r²SCAN predicts that Ta_Sc substitution at the Σ5 (210)[001] STGB in Cu3Au-type Al3Sc (number of solute atoms per unit GB area = 0.89 nm⁻²) has a shortest Ta–Al interatomic distance of 2.74 Å and a normal expansion relative to the clean grain boundary of 0.02 Å.
r²SCAN gives TaAl3 (I4/mmm) (D022 structure, in shear on (010) along [100], other stresses relaxed) a shortest Ta–Al bond length at peak stress among bonds present in the unstrained crystal of 2.52 Å, a maximum Ta–Al bond length at peak stress (bonds as defined in the unstrained crystal) of 3.16 Å, a d_min(Al–Al) at peak stress (neighbor pairs of the unstrained lattice) of 2.52 Å and a maximum Al-Al distance at maximum stress among pairs that are neighbors at zero strain of 3.16 Å.